First-principles data

Calculations on a (10-10) slab of Ga₅RhZr₃ (P-62m, hexagonal) (11.4 Å thick layer) with HISS yield a theoretical band-gap energy of 0.00 eV.